Li2GeTe3 [Cm, monoclinic], atomic ordering with Cm symmetry / DFT (r2SCAN) (remark: doubtful) / electron band mass: 0.20 m0
Na2H16SO12 [P-1, triclinic] / HSE06+D3 / electron band mass: 0.52 m0
InAl4As4Sb [I-4m2] / SCAN / electron band mass: 0.13 m0
Cs4CdZnGe2 [C2/m], -3% biaxial strain in the (001) plane / DFT-PBEsol / electron band mass: 0.38 m0
C6H5BrN2 [P-1, triclinic], at p = 4 GPa / r2SCAN+D3(BJ) (remark: doubtful) / electron band mass: 1.36 m0
Cd5Mg2Te7 [R3m], -0.8% uniaxial strain along [0001] / DFT-PBEsol / electron band mass: 0.08 m0
Cs2AlH5 [P4/mmm, tetragonal] / optB88-vdW / electron band mass: 0.64 m0
MnGeO2 [Cmc21], +1% biaxial strain in the (010) plane / rev-vdW-DF2 / electron band mass: 0.40 m0